Calculated properties

Ge1 Nb1 Si3 W1 (#99), neutral N at an interstitial site, 24-atom cell by r2SCAN → N(E) within ~0.4 eV of EF 0.305 states/eV per atom
rutile VO2, H incorporated on the O sublattice, 1 in 16 by r2SCAN+rVV10 → N(E) within ~0.4 eV of EF 0.404 states/eV per atom, spin polarisation of the electronic states near the Fermi level 99.80 %, net spin magnetisation per cell 9 Bohr magnetons, maximum spin magnetic moment on a single atom 1.130 Bohr magnetons
Au4 Ca1 Pd2 (#139) by r2SCAN+SOC → N(E) within ~0.4 eV of EF 0.355 states/eV per atom
L12 TaRh3, Bi incorporated on the Ta sublattice, 1 in 8 by HSE06 → N(E) within ~0.4 eV of EF 0.386 states/eV per atom
Pt1 Se4 Sn1 (#164), Sb incorporated on the Sn sublattice, 1 in 4 by r2SCAN+rVV10 → N(E) within ~0.4 eV of EF 0.168 states/eV per atom
Al1 Mo5 Pt1 Ru1 (#25), Ni incorporated on the Pt sublattice, 1 in 4 by r2SCAN+rVV10 → N(E) within ~0.4 eV of EF 0.591 states/eV per atom
Nb1 S2 (#63) by r2SCAN+D3(BJ) → N(E) within ~0.4 eV of EF 0.688 states/eV per atom
Co5 Fe1 Ga6 (#12) by HISS → N(E) within ~0.4 eV of EF 0.136 states/eV per atom
Hf2TaNbC4 (R-3m), neutral Ta vacancy, 32-atom cell by SOGGA11 (remark: doubtful: the average over energy may be far from the value at the Fermi level itself, and can even change the other way) → N(E) within ~0.4 eV of EF 0.292 states/eV per atom
Al2 Au1 Zr2 (#12), Pd incorporated on the Au sublattice, 25% Pd by HSE06 → N(E) within ~0.4 eV of EF 0.446 states/eV per atom
Al2 La3 Mg1 (#164) by OFR2 → N(E) within ~0.4 eV of EF 0.758 states/eV per atom
Al3 Pt1 Ta1 Ti1 (#186) by PBEsol → N(E) within ~0.4 eV of EF 0.688 states/eV per atom, ΔE_mix vs. P63/mmc Ta2PtAl3 and P63/mmc Ti2PtAl3 15.25 meV per atom